Computed values

Formula  Space group  System  Functional  Energy relative to the unstrained cell [meV/atom]  Mean in-plane stress, positive in tension [GPa]
BaSrAgBi  F-43m, no. 216  -1% biaxial strain in the (111) plane  AM05  1.426  -0.658